r2SCAN run on PtNiC₆N₆ (space group Fm3̄m, #225), neutral N vacancy, 28-atom cell finished: average outward relaxation of the first-neighbor shell around the defect = -0.117 Å, max. displacement of host atoms = 0.129 Å
MACE-MPA-0 (machine-learned potential) run on YPdAs (space group P4/nmm), Sb substituting for As, 1 in 8 finished: substitutional energy = 0.38 eV